Computed values

According to r²SCAN, Co_Ir at the Σ5 (310)[001] STGB of CsCl-type IrAl (substituted for the most compressed Ir atom, one solute atom per 0.85 nm² of grain boundary) (remark: not checked against measurements) has a segregation energy from a substitutional site in bulk IrAl (negative if bound) of 0.34 eV.